Computed values

crystal & symmetry & method & result \\
\hline
Ca3Ag2Zn & Cmmm & DFT-r2SCAN & elastic constant (C44) 19.4 GPa; elastic constant (C55) 19.6 GPa; elastic constant (C66) 12.8 GPa \\
NiCo$_{5}$O$_{12}$ & No. 2 & r²SCAN+U+rVV10 & elastic constant (C11) 340 GPa; elastic constant (C12) 103 GPa; elastic constant (C13) 20.6 GPa; elastic constant (C22) 362 GPa; elastic constant (C23) 22.0 GPa; elastic constant (C33) 49.7 GPa \\